[DFT-r2SCAN] Mo-site Al in the Mo(110)/a-Al2O3/Mo(110) junction enriched in O by 6.2 atoms/nm², site coordinated to 6 Mo and 3 O, 1.0 Å from the electrode's surface plane at interface 1, 8.9×10¹³ cm⁻² (remark: one site in one model): minimum bond length at the Al atom (Al–O bond) = 1.84 Å, net atomic charge of Al from Bader analysis = 1.93 e
[DFT-r2SCAN] Al on N's site in a stack of amorphous SiO2 between TiN(001) electrodes with 1.7 more O per nm², 2.0 Å from the electrode's outer plane at interface 1, at a site bonded to 5 Ti, 8.6×10¹³ per cm² (remark: one site in one model; the defect moves or rebonds away from this site): minimum bond length at the Al atom (Al–O bond) = 1.79 Å, net atomic charge of Al from Bader analysis = 0.90 e